Calculated properties

formula & space group & system & functional & remark & result \\
\hline
BiSbTe3 & P2/m & Si on Bi's site, an ordered alloy & r2SCAN+rVV10 & - & Q$_{Bader}$(Si), q = +1 0.73 e; Q$_{Bader}$(Si), q = -1 0.45 e \\
clean InAs (110) & - & neutral Si atom on In's site, 1.57 nm² surface cell & r2SCAN+rVV10 & - & QTAIM charge of the Si atom in the top atomic layer 0.79 e; Bader charge of the Si atom in the second atomic layer 1.14 e; net atomic charge of Si from Bader analysis, third layer 1.07 e; net Bader charge on the Si atom, fourth atomic layer 1.00 e; Bader partial charge on silicon in the 6th atomic layer 0.97 e \\
Al8SbAs7 & F-43m & Si on Al's site, an ordered alloy, on the 16e site with 3 As + 1 Sb neighbours at a mean 2.49 Å & r2SCAN & - & Q$_{Bader}$(Si), q = +1 0.96 e \\
amorphous SiO$_2$ (1.4 free OH per nm²) & - & top Si atom (originally bonded to 4 O) carrying 4 OiPr (the surface has 4 H on its O atoms), 1.45 nm² surface cell & r2SCAN+rVV10 & a state may be metastable; another Si also takes a fifth neighbour, which the equation doesn't show; one patch of a glass that a learned potential made; the site is in a strained three-membered ring; the surface is metastable, as it has a lower form & Bader net atomic charge (NAC) of Si 3.32 e; total Bader charge on the ligands -3.27 e; outward relaxation of the Si atom 2.84 angstrom; no. of Si-surface bonds left 0 \\